{"compound": "single molybdenum adatom on a pseudomorphic silver monolayer on molybdenum (110)", "method": "PBEsol", "remark": "the same calculation in r2SCAN+rVV10 missed its lab check on metal adatoms; the clean slab's structure differs between functionals; the added element's arrangement is assumed", "E_ads (vs. isolated atom, negative = bound) [eV]": -2.514}
{"compound": "single Cu adatom on Cu(100) under 3% biaxial compressive strain", "method": "RPBE", "remark": "the same calculation in r2SCAN+rVV10 missed its lab check on metal adatoms", "E_ads (vs. isolated atom, negative = bound) [eV]": -2.495}
{"compound": "isolated Mo adatom on W(110) with 25% Ni in the top layer", "method": "PBEsol", "remark": "the same calculation in r2SCAN+rVV10 missed its lab check on metal adatoms; the added element's arrangement is assumed", "E_ads (vs. isolated atom, negative = bound) [eV]": -6.418}
{"compound": "single Co adatom on Co(0001) under 1.5% biaxial compressive strain", "method": "RPBE", "remark": "the same calculation in r2SCAN+rVV10 missed its lab check on metal adatoms", "E_ads (vs. isolated atom, negative = bound) [eV]": -3.326}
{"compound": "single Cu atom adsorbed on the Ta(110) surface at a biaxial tensile strain of 1.5%", "method": "RPBE", "remark": "the same calculation in r2SCAN+rVV10 missed its lab check on metal adatoms", "E_ads (vs. isolated atom, negative = bound) [eV]": -3.265}